First-principles data

* ZnN2F2 in C2/m: rVV10 shear modulus (VRH average) 6.97 GPa, modulus of elasticity (Hill average) 19.26 GPa, Poisson's ratio from the Hill-averaged bulk and shear moduli 0.382
* WRh5 in P-62m: PET-OMAD-S (machine-learned potential) shear modulus (VRH average) 130.0 GPa, modulus of elasticity (Hill average) 341.4 GPa, single-crystal elastic constant C11 478.5 GPa, single-crystal elastic constant C12 209.1 GPa, single-crystal elastic constant C13 213.2 GPa, single-crystal elastic constant C33 510.0 GPa
* CoGaSn in F-43m: SevenNet-l3i5 (machine-learned potential) shear modulus (VRH average) 23.77 GPa, modulus of elasticity (Hill average) 65.98 GPa, single-crystal elastic constant C11 125.6 GPa, single-crystal elastic constant C12 84.22 GPa, single-crystal elastic constant C44 26.07 GPa, Poisson's ratio from the Hill-averaged bulk and shear moduli 0.388
* K2TeO3 in Cc: MACE-MPA-0 (machine-learned potential) shear modulus (VRH average) 10.65 GPa, modulus of elasticity (Hill average) 27.04 GPa, Poisson's ratio from the Hill-averaged bulk and shear moduli 0.270, vL (polycrystal) 3.164 km s⁻¹, polycrystalline transverse sound velocity 1.776 km s⁻¹, Debye temperature (elastic) 213.9 K
* FeMn3B2 in Fmm2: PET-OMat-S (machine-learned potential) shear modulus (VRH average) 132.8 GPa, modulus of elasticity (Hill average) 330.0 GPa, Poisson's ratio from the Hill-averaged bulk and shear moduli 0.242, vL (polycrystal) 7.159 km s⁻¹, polycrystalline transverse sound velocity 4.178 km s⁻¹, Debye temperature (elastic) 668.0 K
* Al4Ga in I4/m: MACE-MPA-0 (machine-learned potential) shear modulus (VRH average) 21.82 GPa, modulus of elasticity (Hill average) 59.79 GPa, single-crystal elastic constant C11 104.4 GPa, single-crystal elastic constant C12 63.30 GPa, single-crystal elastic constant C13 63.32 GPa, single-crystal elastic constant C33 100.1 GPa
* Ga3Al2N3As2 in R3m: PET-OMAD-S (machine-learned potential) shear modulus (VRH average) 44.00 GPa, modulus of elasticity (Hill average) 116.3 GPa, single-crystal elastic constant C11 157.8 GPa, single-crystal elastic constant C12 86.17 GPa, single-crystal elastic constant C13 64.48 GPa, single-crystal elastic constant C33 239.1 GPa
* LaY4Cu in P4/mmm: SevenNet-0 (machine-learned potential) shear modulus (VRH average) 8.59 GPa, modulus of elasticity (Hill average) 24.12 GPa, single-crystal elastic constant C11 60.07 GPa, single-crystal elastic constant C12 38.13 GPa, single-crystal elastic constant C13 33.78 GPa, single-crystal elastic constant C33 51.08 GPa
* Sc3TiRh2 in P4mm: PET-OMat-S (machine-learned potential) shear modulus (VRH average) 31.88 GPa, modulus of elasticity (Hill average) 84.58 GPa, single-crystal elastic constant C11 151.8 GPa, single-crystal elastic constant C12 64.44 GPa, single-crystal elastic constant C13 71.60 GPa, single-crystal elastic constant C33 74.58 GPa
* TeO3 in R-3c, at 4 GPa: PBEsol shear modulus (VRH average) 105.4 GPa, modulus of elasticity (Hill average) 244.2 GPa, single-crystal elastic constant C11 224.5 GPa, single-crystal elastic constant C12 -0.72 GPa, single-crystal elastic constant C13 100.9 GPa, single-crystal elastic constant C33 289.4 GPa
* Ti3Ir2NiGa2Al in Amm2: SevenNet-0 (machine-learned potential) shear modulus (VRH average) 29.50 GPa, modulus of elasticity (Hill average) 82.74 GPa, Poisson's ratio from the Hill-averaged bulk and shear moduli 0.402, vL (polycrystal) 4.388 km s⁻¹, polycrystalline transverse sound velocity 1.774 km s⁻¹, Debye temperature (elastic) 243.4 K
* Pb2IrBiO6 in R-3: SevenNet-l3i5 (machine-learned potential) shear modulus (VRH average) 31.52 GPa, modulus of elasticity (Hill average) 86.62 GPa, Poisson's ratio from the Hill-averaged bulk and shear moduli 0.374, vL (polycrystal) 3.928 km s⁻¹, polycrystalline transverse sound velocity 1.762 km s⁻¹, Debye temperature (elastic) 240.4 K
* Y2Se2Te in Immm: PET-OMAD-S+D3(BJ) (machine-learned potential) shear modulus (VRH average) 24.67 GPa, modulus of elasticity (Hill average) 61.18 GPa, Poisson's ratio from the Hill-averaged bulk and shear moduli 0.240, vL (polycrystal) 3.687 km s⁻¹, polycrystalline transverse sound velocity 2.157 km s⁻¹, Debye temperature (elastic) 231.7 K
* ScInW2O8 in P-3m1: PBEsol shear modulus (VRH average) 17.40 GPa, modulus of elasticity (Hill average) 45.15 GPa, single-crystal elastic constant C11 90.16 GPa, single-crystal elastic constant C12 44.26 GPa, single-crystal elastic constant C13 18.52 GPa
* Ba4PbO5 in I4: PBEsol shear modulus (VRH average) 38.28 GPa, modulus of elasticity (Hill average) 97.37 GPa, single-crystal elastic constant C11 129.1 GPa, single-crystal elastic constant C12 46.00 GPa, single-crystal elastic constant C13 41.69 GPa
* Rb2BaCd2O4 in C2/m: PBEsol shear modulus (VRH average) 21.25 GPa, modulus of elasticity (Hill average) 55.06 GPa, Poisson's ratio from the Hill-averaged bulk and shear moduli 0.295, vL (polycrystal) 3.708 km s⁻¹, polycrystalline transverse sound velocity 1.998 km s⁻¹
* CdHf3N4 in Pm-3m: PET-MAD-S 1.6 (machine-learned potential) shear modulus (VRH average) 142.6 GPa, modulus of elasticity (Hill average) 356.4 GPa, single-crystal elastic constant C11 483.2 GPa, single-crystal elastic constant C12 114.0 GPa, single-crystal elastic constant C44 119.9 GPa, Poisson's ratio from the Hill-averaged bulk and shear moduli 0.249
* CaCu2As2 in P-3m1: MACE-MPA-0 (machine-learned potential) shear modulus (VRH average) 23.36 GPa, modulus of elasticity (Hill average) 62.32 GPa, single-crystal elastic constant C11 100.6 GPa, single-crystal elastic constant C12 39.70 GPa, single-crystal elastic constant C13 46.64 GPa, single-crystal elastic constant C33 95.24 GPa
* Lu2CuAl3 in P3m1: MACE-MPA-0 (machine-learned potential) shear modulus (VRH average) 55.04 GPa, modulus of elasticity (Hill average) 134.8 GPa, single-crystal elastic constant C11 172.2 GPa, single-crystal elastic constant C12 48.23 GPa, single-crystal elastic constant C13 49.99 GPa, single-crystal elastic constant C33 109.7 GPa
* Ti6PdPt in Pm-3: PET-OMat-S (machine-learned potential) shear modulus (VRH average) 51.72 GPa, modulus of elasticity (Hill average) 138.5 GPa, Γ-point frequency of the computational cell's topmost phonon branch 315.8 cm-1, Ti3Pt–Ti3Pd mixing energy (Pm-3n endmembers as reference) 2.446 meV/atom, Poisson's ratio from the Hill-averaged bulk and shear moduli 0.339, vL (polycrystal) 5.289 km s⁻¹
* BaTaNbF6 in P312: PET-MAD-S 1.6 (machine-learned potential) shear modulus (VRH average) 28.62 GPa, modulus of elasticity (Hill average) 75.79 GPa, Γ-point frequency of the computational cell's topmost phonon branch 507.8 cm-1, BaTa2F6–BaNb2F6 mixing energy (P-31m endmembers as reference) -0.202 meV/atom, Poisson's ratio from the Hill-averaged bulk and shear moduli 0.324, vL (polycrystal) 4.135 km s⁻¹
* Y2CuZnP2O2 in P-4m2: MACE-MPA-0 (machine-learned potential) shear modulus (VRH average) 43.18 GPa, modulus of elasticity (Hill average) 114.0 GPa, single-crystal elastic constant C11 205.2 GPa, single-crystal elastic constant C12 59.11 GPa, single-crystal elastic constant C13 68.22 GPa, single-crystal elastic constant C33 155.6 GPa
* LiIrSe2 in R-3m: MACE-MPA-0 (machine-learned potential) shear modulus (VRH average) 20.42 GPa, modulus of elasticity (Hill average) 54.76 GPa, single-crystal elastic constant C11 142.5 GPa, single-crystal elastic constant C12 70.13 GPa, single-crystal elastic constant C13 28.28 GPa, single-crystal elastic constant C33 55.44 GPa
* KDyTe2 in R-3m: SevenNet-l3i5 (machine-learned potential) shear modulus (VRH average) 13.98 GPa, modulus of elasticity (Hill average) 35.80 GPa, single-crystal elastic constant C11 52.57 GPa, single-crystal elastic constant C12 18.79 GPa, single-crystal elastic constant C13 17.20 GPa, single-crystal elastic constant C33 36.78 GPa
* W2Al in I4/mmm: MACE-MPA-0 (machine-learned potential) shear modulus (VRH average) 88.96 GPa, modulus of elasticity (Hill average) 238.1 GPa, single-crystal elastic constant C11 368.2 GPa, single-crystal elastic constant C12 215.5 GPa, single-crystal elastic constant C13 176.3 GPa, single-crystal elastic constant C33 344.8 GPa
* Zn2Cd2SSeTe2 in Fmm2: revPBE0 shear modulus (VRH average) 20.27 GPa, modulus of elasticity (Hill average) 53.33 GPa, Γ-point frequency of the computational cell's topmost phonon branch 253.7 cm-1, Cd4SSeTe2–Zn4SSeTe2 mixing energy (I-42m endmembers as reference) 11.98 meV/atom, Poisson's ratio from the Hill-averaged bulk and shear moduli 0.316, vL (polycrystal) 3.782 km s⁻¹
* Cs3KH3Br in Pmmm: PET-MAD-S 1.6 (machine-learned potential) shear modulus (VRH average) 5.48 GPa, modulus of elasticity (Hill average) 14.17 GPa, Γ-point frequency of the computational cell's topmost phonon branch 647.0 cm-1, Poisson's ratio from the Hill-averaged bulk and shear moduli 0.293, vL (polycrystal) 2.502 km s⁻¹, polycrystalline transverse sound velocity 1.353 km s⁻¹
* akimotoite (MgSiO3) in R-3: PET-OMAD-S (machine-learned potential) shear modulus (VRH average) 124.8 GPa, modulus of elasticity (Hill average) 308.9 GPa, single-crystal elastic constant C11 427.2 GPa, single-crystal elastic constant C12 142.1 GPa, single-crystal elastic constant C13 76.78 GPa, single-crystal elastic constant C33 346.6 GPa [experiment: shear modulus 132 GPa (akimotoite), C11 472 GPa (ilmenite structure, 298 K), C12 168 GPa (ilmenite, single crystal), C13 70 GPa (ilmenite, single crystal), C33 382 GPa (ilmenite structure, 298 K); MgSiO3 (phase not stated): Young's modulus 90 GPa (ceramic)]
* HgGePAs in I212121: PET-OMAD-S (machine-learned potential) shear modulus (VRH average) 28.78 GPa, modulus of elasticity (Hill average) 75.45 GPa, Poisson's ratio from the Hill-averaged bulk and shear moduli 0.311, vL (polycrystal) 3.957 km s⁻¹, polycrystalline transverse sound velocity 2.073 km s⁻¹, Debye temperature (elastic) 241.0 K
* CsRbPdCl4 in Pmmm: SevenNet-l3i5 (machine-learned potential) shear modulus (VRH average) 5.40 GPa, modulus of elasticity (Hill average) 13.81 GPa, Poisson's ratio from the Hill-averaged bulk and shear moduli 0.278, vL (polycrystal) 2.420 km s⁻¹, polycrystalline transverse sound velocity 1.343 km s⁻¹, Debye temperature (elastic) 133.7 K
* TiSb2O6F2 in P-3: SevenNet-l3i5+D3(BJ) (machine-learned potential) shear modulus (VRH average) 14.68 GPa, modulus of elasticity (Hill average) 37.40 GPa, single-crystal elastic constant C11 57.01 GPa, single-crystal elastic constant C12 14.90 GPa, single-crystal elastic constant C13 17.43 GPa, single-crystal elastic constant C33 37.72 GPa
* Au2Ga2P2SbAs in P2: PET-OMAD-S (machine-learned potential) shear modulus (VRH average) 18.48 GPa, modulus of elasticity (Hill average) 51.11 GPa, Poisson's ratio from the Hill-averaged bulk and shear moduli 0.383, vL (polycrystal) 3.636 km s⁻¹, polycrystalline transverse sound velocity 1.586 km s⁻¹, Debye temperature (elastic) 189.2 K